{"formula": "Ni3In2Ge", "sg": "P6/mmm", "xc": "PBEsol", "remark": "without LO-TO splitting", "highest zone-center phonon [cm-1]": 308}